Calculated properties

## lanthanum-doped wurtzite Zn0.67Mg0.33O (8.33% of the cation sites) with 4.17% compensating cation vacancies, 0 GPa, Zn26Mg16La4O48 quasirandom supercell, single configuration
DFT (LDA) results
remark: not checked against measurements
stiffened longitudinal acoustic velocity along c: 6.22 km s⁻¹

## the reaction AlH3Cl* → AlH3* + Cl* on Al-terminated θ-CuAl2(001)
optB88-vdW//rev-vdW-DF2 results
remark: the same calculation in rev-vdW-DF2 missed its lab check
intrinsic activation energy of the surface step, from the adsorbed reactant: 0.32 eV